Simulation summary

Ge2SbBiTe5 (space group P3m1), arsenic incorporated on the tellurium sublattice (As_Te) (next to 3 Bi), 5% As by rev-vdW-DF2 => a-axis lattice constant 4.261 Å, cell length c 17.21 Å, average bond length at the dopant site (3 nearest neighbors) 2.837 Å, relative change in mean atomic volume -2.006 %
Rb2BrI (space group P4/mmm), (110)-oriented surface, 17.7 Å film by PBE+D4 => calculated direct band gap 4.071 eV
D022 CrNi3, (100)-oriented surface, 3.5 Å film by PET-OMat-S (machine-learned potential) (remark: not the ground state) => surface formation energy 2.61 J/m^2
Ga3Al3As5Sb (space group P3m1), neutral gallium vacancy (V_Ga) (site 3 of 3), 36-atom cell, from the pure elements by PBE+D3(BJ) (remark: doubtful: it includes the strain energy of another functional's geometry) => ΔEf 3.48 eV